Calculated properties

- monoclinic ZrO2, Ga–Ta defect pair (Ga_Zr–Ta_Zr), charge 0, atom: Ta with 7 O at 1.94 to 2.28 Å, part of the defect: PBEsol ΔSCF on r2SCAN geometries (remark: such values missed their lab check, which had only other elements; the frozen core may make Ta's shifts 10 to 20% too large) Ta 4f core-level binding energy shift relative to substitutional Ta on the Zr site in charge state +1 -0.36 eV
- HfZrO4 (space group Pc), N on O's site next to Ta on Hf's site, polar orthorhombic phase, Hf and Zr in alternate (001) planes, charge 0, on the O site with 2 Hf at 2.13 to 2.25 Å and 2 Zr at 2.13 to 2.26 Å, atom: Ta with 1 N at 1.97 Å and 6 O at 1.98 to 2.22 Å, part of the defect: HSE06 ΔSCF on r2SCAN geometries (remark: such values missed their lab check, which had only other elements; the frozen core may make Ta's shifts 10 to 20% too large) Ta 4f core-level binding energy shift relative to substitutional Ta on the Hf site in charge state +1 -0.86 eV